Calculated properties

According to r2SCAN+U, monoclinic Pu₂CaK₃O₆ (C2/m) has a magnetisation of 0.52 T and a spin polarisation at Fermi level of 100 %.
According to DFT (r2SCAN), Nb5V2Mo5 (C2/m) has a resistivity times mean free path along worst axis of 8.96 ×10⁻¹⁶ Ω m².
According to DFT (r2SCAN), tetragonal ZnAu₄ (I4/m) has a plasma frequency of 8.68 eV, a rms Fermi velocity of 13.3 ×10⁵ m/s, a resistivity times mean free path of 8.79 ×10⁻¹⁶ Ω m², a lowest plasma frequency of 8.48 eV, a highest plasma frequency of 8.77 eV and a resistivity times mean free path along best axis of 8.57 ×10⁻¹⁶ Ω m².
At the DFT (r2SCAN) level, CaLaY2Fe (P4/mmm) shows a states at the Fermi level per eV per atom of its element (Ca 3d) of 0.50, a states at the Fermi level per eV per atom of its element (La 5d) of 0.83, a states at the Fermi level per eV per atom of its element (La 4f) of 0.083, a states at the Fermi level per eV per atom of its element (Y 4d) of 0.68 and a states at the Fermi level per eV per atom of its element (Fe 3d) of 0.33.
According to r2SCAN+rVV10 shifted to the HSE06 gap, orthorhombic ordered CsSb₀.₅As₀.₅ (Imm2) has a calculated onset above band gap of 0.23 eV, an onset of direct absorption at 10 per μm of 2.60 eV, a direct absorption at 589 nm of 2.3 per μm and an efficiency of an ideal solar cell 0.5 μm thick by direct absorption of 13.0 %.
At the DFT (r2SCAN) level, rhombohedral CuF₃ (R3̄c) shows a field gradient Vzz (Cu) of -0.29 ×10²¹ V/m², a field gradient's asymmetry (Cu) of 0.00, a quadrupole coupling size (Cu) of 1.53 MHz, a highest NQR line (Cu) of 0.763 MHz, a field gradient Vzz (F) of 20.7 ×10²¹ V/m² and a field gradient's asymmetry (F) of 0.33.
According to r2SCAN shifted to the HSE06 gap, LiAgSc2Se4 (P2/m) has a refractive index at long wavelengths of 2.75, an electronic permittivity of 7.54, a refractive index at 589 nm of 3.07, a birefringence at long wavelengths of 0.147, a birefringence at 589 nm of 0.274 and an onset of direct absorption at 1 per μm of 2.57 eV.
At the r2SCAN+rVV10 level, triclinic B₂H₆Br₂ (P1̄) shows an electron density of states mass of 3.5 m_e, an effective density of conduction states at 300 K of 1.6e+20 per cm³, a distance to the next conduction band of 1.62 eV, a hole mass of 3.2 m_e, a hole density of states mass of 5.1 m_e and an effective density of valence states at 300 K of 2.9e+20 per cm³.